Calculated properties

We ran PBEsol ΔSCF on r2SCAN+rVV10 geometries on an N atom (bonded to 2 H and N) of intact adsorbed N2H4 on dried amorphous SiO2, with strained, exposed Si and 1.4 free OH per nm² (coverage 0.69 per nm²) (remark: its lab check passed, but had no case like this; one small patch, and a learned potential made the glass; the surface is metastable, as it has a lower form) and found that its N 1s BE (vs. E_vac of the adsorbate-free surface, one-point calibration to experiment) is 406.98 eV.
We ran r2SCAN ΔSCF on r2SCAN+rVV10 geometries on a surface N atom (bonded to 2 H and Si, and to In of the adsorbate; donating 2 H bonds to N; 0.1 Å below the adsorbate-free surface's top heavy atom) beside intact adsorbed InCl3 on β-Si3N4(0001) with 6.0 NH2 and 6.0 NH per nm² (coverage 0.67 per nm²) (remark: its lab check passed, but had no case like this) and found that its N 1s BE (vs. E_vac of the adsorbate-free surface, one-point calibration to experiment) is 402.86 eV, its ΔBE(N 1s) vs. the substrate peak is 2.44 eV, its initial-state contribution to the substrate-referenced nitrogen 1s binding-energy shift is 2.02 eV and its final-state contribution to the N 1s core-level shift relative to the substrate peak is 0.42 eV.
When an N atom (bonded to H and 2 Si, and to Hf of the surface; donating an H bond to O) of intact adsorbed SiMe3(NHSiMe3) on (-111)-oriented monoclinic HfO2 after surface hydroxylation (2.3 × 10¹⁴ terminal and 2.3 × 10¹⁴ bridging OH groups/cm²) (surface coverage 0.76 nm⁻²) is calculated with PBEsol ΔSCF on r2SCAN+rVV10 geometries (remark: its lab check passed, but had no case like this), the N 1s BE (vs. E_vac of the adsorbate-free surface, one-point calibration to experiment) is 403.25 eV.